DFT results

diamond cubic Si (Fd-3m), Cd on Si's site, charge -1, spin 1/2, about Cs symmetry, nucleus: Si with 3 Si at 2.32 to 2.35 Å and 1 Cd at 2.49 Å, 4.07 Å from the atom with the most spin, mean of 2 alike by PBEsol on HSE06 geometries (remark: sensitive to the k-mesh; the isotropic part lacks core polarization) → isotropic ²⁹Si hyperfine coupling a -9.17 MHz, axial ²⁹Si hyperfine coupling b (A∥ = a + 2b) -5.04 MHz
4H-silicon carbide (No. 186), F$_{\mathrm{i}}$–F$_{\mathrm{C}}$ pair, 4H polytype, charge +1, spin 1/2, on the quasi-cubic site of C, about C1 symmetry, nucleus: Si with 1 F at 1.76 Å and 3 C at 1.83 to 1.85 Å, 3.64 Å from the atom with the most spin by PBEsol on HSE06 geometries (remark: probably depends on the cell's size; the isotropic part lacks core polarization) → isotropic ²⁹Si hyperfine coupling a -21.7 MHz, axial ²⁹Si hyperfine coupling b (A∥ = a + 2b) -12.4 MHz